Simulation summary

| Crystal | Space group | System | Theory | Electronic DOS in a window of about ±0.2 eV centered on the Fermi energy [states/eV per atom] |
|---|---|---|---|---|
| Hf3ScN4 | Pm-3m | on the lattice of Hf3TiN4 | DFT (LDA) | 0.247 |